crystal	system	method	remark	result
amorphous In-Ga oxide (In:Ga = 1:5)	O atom (neighbours Ga at 1.83 Å (which has 4 O), Ga at 1.88 Å (4 O), Ga at 1.92 Å (4 O); 2.42 Å from the defect) at an O vacancy (charge +2; the missing O was bonded to 3 Ga; nearest metals Ga at 2.2 Å, Ga at 2.6 Å, Ga at 2.9 Å, Ga at 3.1 Å and Ga at 3.1 Å)	LAK on r2SCAN geometries	such values missed their lab check; a learned potential made the glass	NQCC C_Q for ¹⁷O 5.88 MHz; asymmetry parameter of the nuclear quadrupole interaction 0.45
amorphous form of Ga2O3	O atom (bonded to 3 Ga at 1.85 to 1.94 Å), no defects, quench #6	r2SCAN with semicore states	such values missed their lab check; a learned potential made the glass	NQCC C_Q for ¹⁷O 4.34 MHz
amorphous multicomponent oxide with In, Ga and Zn cations in a mole ratio of 2:1:2	O atom (bonded to 1 In, 1 Ga and 1 Zn; 3.17 Å from the defect) at interstitial H (charge +1; as a hydroxyl; nearest metals Zn at 2.4 Å, Zn at 2.5 Å, Zn at 2.5 Å, In at 2.6 Å and In at 3.0 Å)	LAK on r2SCAN geometries	such values missed their lab check; a learned potential made the glass; includes a lasting rearrangement of the glass	NQCC C_Q for ¹⁷O -4.28 MHz
amorphous multicomponent oxide with In, Ga and Zn cations in a mole ratio of 10:1:1	O atom (bonded to 4 In; 3.70 Å from the defect) at interstitial H (charge +1; as a hydroxyl; nearest metals In at 2.8 Å, In at 2.9 Å, In at 2.9 Å, In at 3.0 Å and In at 3.0 Å)	LAK on r2SCAN geometries	such values missed their lab check; a learned potential made the glass; includes a lasting rearrangement of the glass	NQCC C_Q for ¹⁷O -1.44 MHz
amorphous In-Zn oxide (In:Zn = 2:1)	O atom (bonded to 3 In and 2 Zn; to 2 In and 2 Zn without the defect; 3.27 Å from the defect) at an O vacancy (charge +2; the missing O was bonded to 2 In and 1 Zn; nearest metals In at 2.1 Å, Zn at 2.4 Å, In at 3.0 Å, Zn at 3.0 Å and In at 3.2 Å)	HSE06 on r2SCAN geometries	such values missed their lab check; a learned potential made the glass; includes a lasting rearrangement of the glass	NQCC C_Q for ¹⁷O 1.60 MHz
amorphous gallium zinc oxide with an atomic Ga:Zn ratio of 5:1	O atom (bonded to 3 Ga; 3.18 Å from the defect) at interstitial H (charge -1; as a hydroxyl; nearest metals Ga at 2.3 Å, Ga at 2.4 Å, Ga at 2.6 Å, Zn at 2.7 Å and Ga at 3.1 Å)	LAK on r2SCAN geometries	such values missed their lab check; a learned potential made the glass; metals trap two of the electrons	NQCC C_Q for ¹⁷O 5.21 MHz
amorphous In-Ga-Zn oxide (In:Ga:Zn = 1:3:2)	O atom (bonded to 2 Ga and 1 Zn at 1.84 to 2.01 Å), defect-free, quenched sample 6	LAK on r2SCAN geometries	such values missed their lab check; a learned potential made the glass	NQCC C_Q for ¹⁷O 5.11 MHz
amorphous indium gallium oxide with an atomic In:Ga ratio of 1:2	O atom (bonded to 3 Ga; 2.57 Å from the defect) at interstitial H (charge -1; as a hydroxyl; nearest metals Ga at 2.5 Å, Ga at 2.6 Å, In at 2.6 Å, Ga at 2.8 Å and In at 2.8 Å)	r²SCAN	such values missed their lab check; a learned potential made the glass; metals trap two of the electrons, and in HSE06 such forms are almost never as stable as charge +1; includes a lasting rearrangement of the glass	NQCC C_Q for ¹⁷O 4.12 MHz; asymmetry parameter of the nuclear quadrupole interaction 0.54
amorphous multicomponent oxide with In, Ga and Zn cations in a mole ratio of 5:1:6	O atom (of a hydroxyl; neighbours Zn at 1.94 Å (which has 4 O), Zn at 1.95 Å (3 O); H at 0.976 Å; 0.98 Å from the defect) at interstitial H (charge -1; as a hydroxyl; nearest metals Zn at 2.5 Å, Zn at 2.6 Å, Ga at 2.6 Å, Zn at 2.7 Å and Zn at 3.0 Å)	LAK on r2SCAN geometries	such values missed their lab check; a learned potential made the glass; it may ionize in a larger cell; metals trap two of the electrons, and in HSE06 such forms are almost never as stable as charge +1; includes a lasting rearrangement of the glass	NQCC C_Q for ¹⁷O -5.64 MHz; asymmetry parameter of the nuclear quadrupole interaction 0.66
amorphous In-Ga oxide (In:Ga = 3:1)	O atom (bonded to 2 In and 2 Ga; 3.43 Å from the defect) at an O vacancy with one H 3.2 Å away (charge -1; as H on metal; the missing O was bonded to 4 In; the metals nearest to the vacant site are In at 1.8 Å, In at 1.8 Å, In at 2.4 Å, In at 3.8 Å and In at 3.8 Å)	LAK on r2SCAN geometries	such values missed their lab check; a learned potential made the glass; metals trap two of the electrons, and in HSE06 such forms are almost never as stable as charge +1	NQCC C_Q for ¹⁷O -2.49 MHz
amorphous In-Ga-Zn oxide (In:Ga:Zn = 1:2:1)	O atom (bonded to 1 In, 2 Ga and 1 Zn; 3.93 Å from the defect) at interstitial H (charge +1; as a hydroxyl; nearest metals Ga at 2.4 Å, Ga at 2.5 Å, Zn at 2.9 Å, In at 3.1 Å and Ga at 3.2 Å)	r²SCAN	such values missed their lab check; a learned potential made the glass	NQCC C_Q for ¹⁷O -2.11 MHz; asymmetry parameter of the nuclear quadrupole interaction 0.43
amorphous In-Ga oxide (In:Ga = 2:1)	O atom (bonded to 3 In; 3.42 Å from the defect) at an O vacancy holding one H (charge -1; as H on metal; the missing O was bonded to 2 In and 1 Ga; nearest metals Ga at 1.9 Å, In at 2.2 Å, In at 2.3 Å, In at 3.0 Å and In at 3.6 Å)	LAK on r2SCAN geometries	such values missed their lab check; a learned potential made the glass; it may ionize in a larger cell; metals trap two of the electrons, and in HSE06 such forms are almost never as stable as charge +1; includes a lasting rearrangement of the glass	NQCC C_Q for ¹⁷O 5.21 MHz
amorphous gallium zinc oxide with an atomic Ga:Zn ratio of 1:5	O atom (bonded to 4 Zn at 1.96 to 2.03 Å) (the 3rd highest in coupling of 3 such), no defects, quench #7	r2SCAN with semicore states	such values missed their lab check; a learned potential made the glass	NQCC C_Q for ¹⁷O -2.56 MHz
amorphous form of In2O3	O atom (bonded to 4 In; 3.94 Å from the defect) at an O vacancy holding one H (charge +1; as H on metal; the missing O was bonded to 4 In; nearest metals In at 2.0 Å, In at 2.4 Å, In at 2.5 Å, In at 2.6 Å and In at 3.4 Å)	LAK on r2SCAN geometries	such values missed their lab check; a learned potential made the glass	NQCC C_Q for ¹⁷O -1.67 MHz
amorphous indium zinc oxide with an atomic In:Zn ratio of 1:2	O atom (bonded to 1 In and 3 Zn; 3.84 Å from the defect) at interstitial H (charge -1; as a hydroxyl; nearest metals Zn at 2.4 Å, In at 2.5 Å, Zn at 2.6 Å, In at 2.7 Å and Zn at 2.7 Å)	HSE06 on r2SCAN geometries	such values missed their lab check; a learned potential made the glass; it may ionize in a larger cell; metals trap two of the electrons, and in HSE06 such forms are almost never as stable as charge +1	NQCC C_Q for ¹⁷O -1.53 MHz
amorphous multicomponent oxide with In, Ga and Zn cations in a mole ratio of 2:1:3	O atom (bonded to 4 Zn; to 3 Zn without the defect; 2.88 Å from the defect) at an O vacancy holding two H (charge 0; as two H on metals; the missing O was bonded to 3 In and 1 Zn; nearest metals In at 2.0 Å, In at 2.1 Å, Zn at 2.5 Å, In at 2.6 Å and Zn at 3.2 Å)	HSE06 on r2SCAN geometries	such values missed their lab check; a learned potential made the glass	NQCC C_Q for ¹⁷O 2.20 MHz
amorphous indium zinc oxide with an atomic In:Zn ratio of 1:1	O atom (bonded to 3 In and 1 Zn at 1.94 to 2.42 Å), no defects, quench #5	r2SCAN with semicore states	such values missed their lab check; a learned potential made the glass	NQCC C_Q for ¹⁷O 4.20 MHz
amorphous multicomponent oxide with In, Ga and Zn cations in a mole ratio of 2:3:1	O atom (bonded to 2 In and 1 Ga; 3.92 Å from the defect) at interstitial H (charge -1; as a hydroxyl; nearest metals Ga at 2.4 Å, Zn at 2.6 Å, In at 2.8 Å, Ga at 3.0 Å and Ga at 3.1 Å)	LAK on r2SCAN geometries	such values missed their lab check; a learned potential made the glass; metals trap two of the electrons, and in HSE06 such forms are almost never as stable as charge +1; includes a lasting rearrangement of the glass	NQCC C_Q for ¹⁷O 5.57 MHz
amorphous multicomponent oxide with In, Ga and Zn cations in a mole ratio of 3:2:1	O atom (bonded to 1 In and 2 Ga; 3.92 Å from the defect) at an O vacancy holding two H (charge +2; as one H on metal and a hydroxyl; the missing O was bonded to 1 In, 1 Ga and 1 Zn; nearest metals Zn at 1.9 Å, Ga at 1.9 Å, In at 2.3 Å, Ga at 3.3 Å and In at 3.7 Å)	HSE06 on r2SCAN geometries	such values missed their lab check; a learned potential made the glass	NQCC C_Q for ¹⁷O 5.16 MHz
amorphous gallium zinc oxide with an atomic Ga:Zn ratio of 1:1	O atom (bonded to 1 Ga and 3 Zn at 1.84 to 2.13 Å), no defects, quench #6	LAK on r2SCAN geometries	such values missed their lab check; a learned potential made the glass	NQCC C_Q for ¹⁷O -2.95 MHz
amorphous multicomponent oxide with In, Ga and Zn cations in a mole ratio of 1:1:4	O atom (bonded to 4 Zn; 3.00 Å from the defect) at an O vacancy with one H 3.0 Å away (charge -1; as H on metal; the missing O was bonded to 1 In and 2 Zn; the metals nearest to the vacant site are In at 1.5 Å, Zn at 1.7 Å, Zn at 2.6 Å, Ga at 3.1 Å and Zn at 3.1 Å)	HSE06 on r2SCAN geometries	such values missed their lab check; a learned potential made the glass; metals trap two of the electrons, and in HSE06 such forms are almost never as stable as charge +1	NQCC C_Q for ¹⁷O -1.97 MHz
amorphous indium zinc oxide with an atomic In:Zn ratio of 5:1	O atom (bonded to 3 In and 1 Zn; 3.15 Å from the defect) at an O vacancy with one H 2.1 Å away (charge -1; as H on metal; the missing O was bonded to 3 In; the metals nearest to the vacant site are In at 1.7 Å, In at 1.8 Å, In at 2.2 Å, In at 3.6 Å and In at 3.9 Å)	HSE06 on r2SCAN geometries	such values missed their lab check; a learned potential made the glass; the structure isn't a minimum in HSE06; metals trap two of the electrons, and in HSE06 such forms are almost never as stable as charge +1	NQCC C_Q for ¹⁷O -0.63 MHz
amorphous In-Ga-Zn oxide (In:Ga:Zn = 1:3:6)	O atom (bonded to 2 Ga and 1 Zn; 3.93 Å from the defect) at an O vacancy (charge +2; the missing O was bonded to 1 Ga and 2 Zn; nearest metals Zn at 2.3 Å, Zn at 2.4 Å, Ga at 2.5 Å, Zn at 2.9 Å and Ga at 3.0 Å)	HSE06 on r2SCAN geometries	such values missed their lab check; a learned potential made the glass	NQCC C_Q for ¹⁷O 4.82 MHz
amorphous In-Ga-Zn oxide (In:Ga:Zn = 5:1:3)	O atom (bonded to 1 Ga and 3 Zn; 2.57 Å from the defect) at interstitial H (charge -1; as H on metal; nearest metals Zn at 1.7 Å, In at 1.9 Å, Zn at 2.5 Å, Ga at 2.9 Å and In at 3.2 Å)	LAK on r2SCAN geometries	such values missed their lab check; a learned potential made the glass; usually not the lowest form at this charge	NQCC C_Q for ¹⁷O 2.26 MHz
amorphous gallium zinc oxide with an atomic Ga:Zn ratio of 2:1	O atom (bonded to 3 Ga at 1.84 to 2.22 Å), no defects, quench #3	LAK on r2SCAN geometries	such values missed their lab check; a learned potential made the glass	NQCC C_Q for ¹⁷O 5.36 MHz
amorphous indium zinc oxide with an atomic In:Zn ratio of 1:5	O atom (bonded to 4 Zn; 2.85 Å from the defect) at an O vacancy holding two H (charge 0; as two H on metals; the missing O was bonded to 2 In and 2 Zn; nearest metals Zn at 2.1 Å, Zn at 2.1 Å, In at 2.2 Å, In at 2.8 Å and Zn at 3.2 Å)	r²SCAN	such values missed their lab check; a learned potential made the glass; the sign means little, as η is near 1	NQCC C_Q for ¹⁷O 1.54 MHz; asymmetry parameter of the nuclear quadrupole interaction 0.93
amorphous indium gallium oxide with an atomic In:Ga ratio of 1:1	O atom (bonded to 1 In and 2 Ga; 3.32 Å from the defect) at an O vacancy (charge +2; the missing O was bonded to 2 In and 1 Ga; nearest metals In at 1.9 Å, In at 2.3 Å, Ga at 2.6 Å, Ga at 3.1 Å and In at 3.2 Å)	r²SCAN	such values missed their lab check; a learned potential made the glass	NQCC C_Q for ¹⁷O 5.86 MHz; asymmetry parameter of the nuclear quadrupole interaction 0.19
amorphous InGaZnO4	O atom (bonded to 1 In and 2 Ga; 3.14 Å from the defect) at an O vacancy holding one H (charge -1; as H on metal; the missing O was bonded to 2 Ga and 1 Zn; nearest metals Ga at 1.5 Å, Ga at 1.5 Å, Zn at 2.0 Å, Zn at 3.8 Å and In at 3.8 Å)	LAK on r2SCAN geometries	such values missed their lab check; a learned potential made the glass; metals trap two of the electrons, and in HSE06 such forms are almost never as stable as charge +1	NQCC C_Q for ¹⁷O 5.47 MHz
amorphous multicomponent oxide with In, Ga and Zn cations in a mole ratio of 3:1:1	O atom (of a hydroxyl; neighbours In at 2.17 Å (which has 5 O), In at 2.37 Å (6 O), In at 2.55 Å (6 O); H at 0.993 Å; 0.99 Å from the defect) at interstitial H (charge +1; as a hydroxyl; nearest metals In at 2.4 Å, Zn at 2.6 Å, In at 2.6 Å, In at 2.9 Å and Ga at 3.0 Å)	r²SCAN	such values missed their lab check; a learned potential made the glass	NQCC C_Q for ¹⁷O 5.40 MHz; asymmetry parameter of the nuclear quadrupole interaction 0.71
amorphous multicomponent oxide with In, Ga and Zn cations in a mole ratio of 2:1:1	O atom (bonded to 2 In, 1 Ga and 1 Zn; 2.94 Å from the defect) at an O vacancy (charge +2; the missing O was bonded to 2 In, 1 Ga and 1 Zn; nearest metals In at 2.1 Å, Ga at 2.4 Å, In at 2.7 Å, Zn at 2.7 Å and In at 3.5 Å)	LAK on r2SCAN geometries	such values missed their lab check; a learned potential made the glass	NQCC C_Q for ¹⁷O -1.11 MHz
amorphous In-Ga-Zn oxide (In:Ga:Zn = 1:1:2)	O atom (bonded to 1 Ga and 3 Zn; 2.51 Å from the defect) at interstitial H (charge -1; as H on metal; nearest metals Ga at 1.6 Å, In at 2.2 Å, Zn at 2.6 Å, Zn at 2.7 Å and Ga at 3.6 Å)	LAK on r2SCAN geometries	such values missed their lab check; a learned potential made the glass; usually not the lowest form at this charge; includes a lasting rearrangement of the glass	NQCC C_Q for ¹⁷O -1.77 MHz
amorphous indium zinc oxide with an atomic In:Zn ratio of 1:3	O atom (bonded to 1 In and 2 Zn at 1.93 to 2.02 Å), no defects, quench #6	LAK on r2SCAN geometries	such values missed their lab check; a learned potential made the glass	NQCC C_Q for ¹⁷O 2.11 MHz